DFT results

1. 4H-SiC (P63mc) with Ge on 6.25% of the Si sites (3.0×10²¹ cm⁻³), periodic array of neutral dopants, site beside 4 C (hexagonal), at the undoped r2SCAN lattice, site symmetry 3m, no spin-orbit coupling: r²SCAN (remark: not checked against measurements; another form is close in energy, and other methods may prefer it) dopant scattering strength for electrons 0.00 eV from the band edge at scattering vector 1.18 Å⁻¹, as rms matrix element times cell volume 10 eV Å³
2. transition state for diffusion of N into the Si-terminated tetragonal WSi2(112) surface, 1.2 N atoms/nm², between its most stable site up to 2.15 Å deep and that 2.15 to 4.3 Å deep: rev-vdW-DF2 height h of N above the top atoms of the bare surface -2.98 Å, closest nitrogen–silicon contact distance 1.81 Å, closest nitrogen–tungsten contact distance 1.97 Å, net charge on nitrogen (Bader partitioning) -2.01 e
3. (111)-stacked superlattice of perovskite-structured SrTiO3 and LaAlO3, 2 and 2 cation planes in turn, stress-free, space group P1, pseudocubic axes a ≤ b ≤ c: LDA (remark: the same calculation in PBEsol on the r2SCAN+rVV10 structure missed its lab check; functionals give different space groups) electronic dielectric constant along a 5.27, b-axis optical permittivity 5.29, optical permittivity ε_∞ along c 5.29
4. S substituting for Co at the Σ9 (221)[1-10] symmetric tilt grain boundary in fluorite CoSi2, substituting on the most open Co site, one solute atom per 1.27 nm²: r²SCAN (remark: not checked against measurements) energy of the segregated solute minus that of the solute on a substitutional site in bulk CoSi2 0.18 eV
5. amorphous indium gallium zinc oxide with an atomic ratio of In:Ga:Zn = 1:1:4, In atom (neighbours O at 2.07, 2.12, 2.14, 2.16 and 2.26 Å; nearest metal Zn at 2.99 Å; 2.5 Å from the defect) at an O vacancy holding two H (charge +1; as two H on metals; the missing O was bonded to 2 In and 2 Zn; nearest metals Zn at 2.0 Å, In at 2.0 Å, Zn at 2.2 Å, In at 2.9 Å and Ga at 3.0 Å): LAK on r2SCAN geometries (remark: a learned potential made the glass; the structure isn't a minimum in HSE06; this form is never the stable one in HSE06) spin-up minus spin-down s-electron count in the atomic PAW sphere -0.003 electrons, n_p↑ − n_p↓ within the atomic PAW sphere -0.004 electrons, d component of the site-projected spin magnetisation (PAW sphere) 0.001 electrons
6. SiCl4 adsorbed on chlorinated monoclinic HfO2(-111), with 2.3 terminal Cl and 6.9 bridging Cl per nm², coverage 0.76 per nm², intact: ωB97M-V//r2SCAN+rVV10 (remark: not checked against measurements) electronic adsorption energy ΔE_ads, exothermic negative -0.43 eV
7. clean monoclinic WO3(001), ordered monolayer of the sulfonic acid C6H6O3S (R-SO3H → RSO3* + H*, R = phenyl, H* on a surface anion): r2SCAN+rVV10 on rev-vdW-DF2 geometries (remark: not checked against measurements; a small difference, which magnifies errors; at one density or more, protons moved, so the layer isn't quite the equation's product) ΔE per added molecule (1.84 → 3.69 molecules/nm², ΔE < 0 favorable) -1.8 eV
8. reaction of the HF2⁻ anion with Sn(OH)3–OSn(OH)3 (model compound for SnO2) that cleaves the Sn–O linkage in water, 1 further explicit water, etchant at 1 mol/L, a path on which the metal first binds the new group: PBE0-D3(BJ)/SMD//B3LYP-D4 (remark: this method missed its lab check; includes the metal's uptake of water; the metal may hold too few waters; with so few waters the separated reactants lie too high, so the etchant seems too reactive; forms with a further bridge, which can be much lower, were left out) ΔG of INT3 vs. separated reactants (bond intact, new ligand other than H2O on the metal, 25 °C) -101.2 kJ mol⁻¹, TS4 Gibbs energy ΔG referenced to the separate reactants at 25 °C (Sn–O bond rupture) -58.1 kJ mol⁻¹, Gibbs free energy change from the separated reactants to the product complex at 25 °C -64.7 kJ mol⁻¹
9. aluminum amidinate Al(iPr-amd)Cl2 on the NiAl (110) surface terminated by aluminum and nickel, iPr-amd: N,N'-diisopropylacetamidinate: optB88-vdW//rev-vdW-DF2 (remark: the same calculation in rev-vdW-DF2 missed its lab check) adsorbate binding energy (negative = attractive) -1.33 eV, formation energy relative to Al(s), CH4(g), NH3(g), HCl(g) and H2(g) 1.31 eV
10. gas-phase EI fragmentation pathway CoCl(OH) + e⁻ → Co(OH) + Cl⁺ + 2e⁻: PBE0-D3(BJ)//ωB97X-D3(BJ) (remark: not checked against measurements) thermodynamic threshold (T = 0 K) 17.46 eV
11. amorphous indium gallium zinc oxide with an atomic ratio of In:Ga:Zn = 2:1:2, O atom (bonded to 1 In, 1 Ga and 1 Zn; 2.60 Å from the defect) at an O vacancy (charge +2; the missing O was bonded to 1 In and 2 Ga; nearest metals Ga at 2.6 Å, In at 2.7 Å, Ga at 2.8 Å, Zn at 3.3 Å and Ga at 3.3 Å): r²SCAN (remark: such values missed their lab check; a learned potential made the glass) C_Q (e²qQ/h) of ¹⁷O 4.66 MHz, η (EFG) 0.42
12. regular Si-O bond near the interface of SiO2 on Si0.75Ge0.25(001) strained to Si, 0.6 Å into the Si0.75Ge0.25 from interface 1, total charge 0, reaction: Si-O + H2 → Si-H + H-O: HISS (remark: one path at one site in one model; not checked against measurements) apparent activation energy relative to the separated neutral site and gas-phase H2 2.71 eV, ΔE_FS vs. neutral site + H2(g) 1.91 eV
13. OH-terminated SiO2(101) (α-cristobalite, single silanols, 4.9 OH nm⁻²), etch step (*O)3Sn(OH) + HF(g) + H2O(g) → (*O)3SnF + H2O(g) + H2O(g) (HF replacing OH, with H2O as the proton's relay; Sn in place of the reacting Si atom), 1.63 nm² cell: r2SCAN+rVV10 product Sn-F bond length (new bond) 1.90 Å
14. SiH3Cl adsorbed on silicon (100)-(2×1) terminated with one H per dimer atom, coverage 0.85 per nm², intact: r2SCAN+rVV10 slab deformation energy 0.00 eV, deformation energy of the adsorbate 0.00 eV, adsorbate-surface interaction energy relative to the deformed fragments -0.26 eV, ΔE_c,nl on adsorption (nonlocal dispersion term) -0.18 eV, ZPE change on adsorption 0.03 eV, highest harmonic wavenumber of the adsorbate 2253 cm⁻¹
15. CuAl2 (space group I4/mcm), free-standing 0.37 nm thick (101) film, 6 atomic layers, both faces Al-terminated and cut 0.34 Å above the next Cu layer, 300 K, current along [010]: PBEsol on rescaled r2SCAN geometries (remark: not checked against measurements) conductance per unit width in the ballistic limit 4.16 G₀/nm, area-normalized ballistic conductance 0.858 ×10¹⁵ S/m², ratio of ballistic conductance per cross-sectional area to that of the bulk 0.899, bulk-normalized conductivity (CRTA, same τ as bulk) 0.589
16. ruthenium aluminide (space group Pm-3m, No. 221), Mn in solid solution, rich limits set by the pure elements or spontaneous vacancies, ignoring other compounds: RPBE on r2SCAN geometries (remark: the same calculation in r2SCAN missed its lab check; this route is in doubt) Q (V_Ru mechanism, equilibrium, Ru-rich, from the most stable site) 4.29 eV, activation energy for Al-vacancy-mediated diffusion at equilibrium under Ru-rich conditions, referenced to the most stable site 6.03 eV, activation energy for Ru-vacancy-mediated diffusion at equilibrium under Al-rich conditions, referenced to the most stable site 2.41 eV, Q (V_Al mechanism, equilibrium, Al-rich, from the most stable site) 9.23 eV